At the r²SCAN+rVV10 level, CoGeNS2 (space group P63/mmc) shows a total magnetic moment per atom of 0.0 Bohr magnetons per atom.

According to r²SCAN, Ba2NiRuTe6 (space group C2) has a total magnetic moment per atom of 0.0 Bohr magnetons per atom.

At the r²SCAN level, MgFeCuAs2 (space group P3m1) shows a total magnetic moment per atom of 0.0 Bohr magnetons per atom.

At the r²SCAN level, Ge$_{2}$O(BO$_{3}$)$_{2}$ (space group C2) shows a total magnetic moment per atom of 0.0 Bohr magnetons per atom.